DFT results

crystal  space group  system  method  remark  result
the gas-phase protolysis Ta(CH3O)2(CH3)Cl2 + CH3OH → Ta(CH3O)3Cl2 + CH4  -  -  ωB97X-D3(BJ)  -  change in entropy from reactants to products at 298 K and 1 bar -32.6 J/(mol K); zero-point energy difference (products minus reactants) -0.5 kJ mol⁻¹
amorphous In-Ga oxide (In:Ga = 1:2)  -  O atom (bonded to 2 In and 2 Ga; 3.22 Å from the defect) at an O vacancy (charge 0; the missing O was bonded to 3 Ga; nearest metals Ga at 1.5 Å, In at 2.2 Å, Ga at 2.8 Å, Ga at 2.9 Å and Ga at 3.4 Å)  HSE06 on r2SCAN geometries  such values missed their lab check; a learned potential made the glass  electric quadrupole coupling constant C_Q of the O-17 nucleus 1.72 MHz
HI* on Al/Ni-terminated NiAl(110) precovered with 7.5 I*/nm²  -  0.94 nm² of surface per periodic cell  rev-vdW-DF2  this method missed its lab check on clean surfaces; an adsorbed state may be short-lived; it binds differently on the clean surface  shift in adsorption energy vs. the clean surface (positive if weaker) 0.05 eV
orthorhombic (Pca2_1) ZrO2(001) ferroelectric capacitor with Ta(110) electrodes at zero bias  -  monodomain film of 8 cation layers, body-centered cubic tantalum strained to match it, abrupt interfaces, cubic fluorite as the nonpolar reference  r2SCAN+rVV10  the same calculation in HSE06 missed its lab check  EC − EF at the interface that the polarisation points away from 0.95 eV; n-type Schottky barrier with polarisation pointing towards the interface 1.43 eV
ZrN (zirconium nitride)  Fm-3m  Be diffusion via vacancies, replacing zirconium, with a zirconium-site vacancy as its partner  PBEsol on r2SCAN geometries  the same calculation in r2SCAN missed its lab check  activation energy for diffusion with a frozen-in vacancy concentration 3.03 eV
amorphous indium zinc oxide (5:1 In:Zn) with one O replaced by F  -  at the oxygen site with four indium nearest neighbours at 2.08, 2.13, 2.17 and 2.27 Å prior to defect formation  HISS  a learned potential made the glass; not checked against measurements; one site in one model; includes a lasting rearrangement of the glass  Fermi level, counted upwards from the conduction band minimum, at which the ion takes two electrons and parts into a neutral O vacancy and a distant ion (charge +1) 0.78 eV
amorphous Ga-Zn-O with Ga:Zn = 1:1  -  O atom (bonded to 2 Ga and 1 Zn at 1.87 to 1.99 Å), defect-free quenched configuration #6  LAK on r2SCAN geometries  such values missed their lab check; a learned potential made the glass  electric quadrupole coupling constant C_Q of the O-17 nucleus 5.55 MHz
W (tungsten)  Pm-3n  A15-type, [111] tensile loading, transverse and shear stresses relaxed  r²SCAN  -  separation of the neighboring tungsten atoms pulled apart most under tensile loading to 12.5% strain 3.002 Å; separation of the neighboring tungsten atoms pulled apart most under tensile loading to 15% strain 3.035 Å; separation of the neighboring tungsten atoms pulled apart most under tensile loading to 17.5% strain 3.066 Å; separation of the neighboring tungsten atoms pulled apart most under tensile loading to 20% strain 3.099 Å; separation of the neighboring tungsten atoms pulled apart most under tensile loading to 22.5% strain 3.134 Å